Calculated properties

Within r2SCAN+D3(BJ), rhombohedral Hf₅C₄O (R3̄m) is found to have a ΔH_f of -1.49 eV per atom.
Within rev-vdW-DF2, 3R-NbS₂ (R3m) is found to have an atomic volume of 19.2 Å³ per atom.
cubic KPbF₃ (Pm3̄m) was studied in PBEsol+SOC (remark: doubtful: it includes the strain energy of another functional's geometry), where its ΔH_f equals -2.41 eV per atom.
monoclinic Mg₂CdPbSeTe₃ (Pm) was studied in MACE-MPA-0 (machine-learned potential) (remark: without LO-TO splitting), where its highest Γ-point phonon frequency equals 233 cm-1.
Within DFT (PBEsol), tetragonal NdNb₂Al₄ (I4/mmm) (remark: doubtful) is found to have an average nearest-neighbor distance ⟨d_NN⟩ of 2.732 Å, a lattice parameter a of 6.957 Å, a lattice parameter c of 5.330 Å and an average nearest-neighbor distance at the 20-coordinate Nd site of 3.403 Å.
Within HSE06 hybrid DFT, rhombohedral InGa₆P₃As₄ (R3m) is found to have a computed smallest valence-to-conduction band gap at the same k-point of 1.532 eV.
Within HSE06+D3, n-decane (C₁₀H₂₂) (external pressure of 0.5 GPa) is found to have a computed E_g of 8.18 eV.
Within OFR2, rhombohedral VS₂ (R3̄m) is found to have a DOS near E_F (about ±0.4 eV) of 0.611 states/eV per atom.
hexagonal ZrFe₆Ge₄Si₂ (P6/mmm) was studied in DFT (PBEsol) (remark: doubtful), where its crystallographic density D_x equals 7.739 g/cm³, its average nearest-neighbor distance ⟨d_NN⟩ equals 2.442 Å, its lattice parameter a equals 4.929 Å, its lattice parameter c equals 7.882 Å and its average nearest-neighbor distance at the 20-coordinate Zr site equals 2.996 Å.
In experiments on unstrained C (graphite, P63/mmc), the band gap is 0.0 eV (0 K). Within HSE06 hybrid DFT, graphite (C) (P63/mmc) (-0.75% uniaxial strain along [1-100]) is found to have a computed E_g of 0.00 eV.
tetragonal Nb₅Mn₃ (P4/mmm) was studied in PET-OMat-S (machine-learned potential), where its ΔH_f equals -0.07 eV per atom.
Within r2SCAN+rVV10, Ge2Bi2S5 (P-3m1) (+2.4% biaxial strain in the (0001) plane) is found to have a strong-absorption edge at α = 10 × 10⁴ cm⁻¹ of 1.548 eV, a 589 nm reflectivity of 49.63 %, a RI at 589 nm of 5.132, an absorption index k at 589 nm of 1.775, a RI at 193 nm of 0.851 and an absorption index k at 193 nm of 1.674.